Simulation summary

## cubic Rb3RhH6 (Fm-3m)
PBEsol results
average volume per atom: 16.0 A^3/atom

## cubic Pt3O4 (Pm-3n)
PBEsol results
average volume per atom: 12.4 A^3/atom

## Co2HfSi2 (I4/mmm), +3% uniaxial strain along [110]
r2SCAN results
average volume per atom: 13.3 A^3/atom

## ScPd6Te (P4/mmm)
r²SCAN+SOC results
average volume per atom: 16.2 A^3/atom